First-principles data

Formula	Space group	Case	Functional	Remark	Ionisation energy [eV]
CaPtH4	Immm	(001) surface, 10.2 Å film	DFT-PBEsol	-	6.07
BiSbTe3	R3m	sheet, 2 layers	rev-vdW-DF2	doubtful	5.03
AgAlO2	I-42d	(110) face, d_slab = 7.0 Å	DFT-HSE06	-	6.66
BaSrSi	F-43m	(110) face, d_slab = 10.9 Å	DFT (LDA)	-	2.04
BiAlO3	-	(100) thin film, ~8 Å thick, indexed on the ordered crystal's axes, outermost Bi replaced by Y	HSEsol	-	6.70
CaLa2ZrO6	R-3	(10-10) face, d_slab = 6.9 Å	DFT-PBEsol	-	5.04
NaFeO6I	P312	(11-20) face, d_slab = 7.5 Å	r2SCAN+rVV10	-	7.04
YbBr2	Pnnm	(010) face, d_slab = 10.2 Å	DFT-HSE06	4f levels left out	8.22